Computed values

AuInSe₂ (P3m1, no. 156) by MACE-MPA-0 (machine-learned potential) -> volume 30.0 Å^3/atom
Sr₂CaMn₃O₉ (Fmm2, no. 42) by PBE+U -> volume 11.4 Å^3/atom
ordered In₀.₅Ga₀.₅N (P3m1, no. 156) by PET-OMat-S (machine-learned potential) -> volume 13.9 Å^3/atom
Pb₆S₃Se₂Te (P2/m, no. 10), -3% uniaxial deformation along [100] by PBEsol -> volume 27.6 Å^3/atom
ordered InP₀.₅As₀.₅ (F4̄3m, no. 216) by MACE-MPA-0 (machine-learned potential) -> volume 28.1 Å^3/atom
Ag3Zn3CdSn (Pmm2), -0.8% biaxial strain in the (100) plane by PBEsol -> volume 17.8 Å^3/atom
Sr₃GeS (P3m1, no. 156) by SevenNet-l3i5 (machine-learned potential) -> volume 34.4 Å^3/atom
ordered Sr₀.₂Ca₀.₈S (R3̄m, no. 166) by PET-OMAD-S (machine-learned potential) -> volume 23.2 Å^3/atom
TiRuIrAl (P4mm, no. 99), +3% uniaxial deformation along [001] by r2SCAN -> volume 14.2 Å^3/atom
TiPdSi2 (Pmc21), +1% biaxial strain in the (100) plane by PBEsol -> volume 14.6 Å^3/atom
Sc2AlN3 (R3) by PET-OMat-S+D3(BJ) (machine-learned potential) -> volume 12.3 Å^3/atom
SmCo₂Ge₂ (I4/mmm, no. 139), ε_biax = -1.6% in the (001) plane by PBEsol -> volume 15.6 Å^3/atom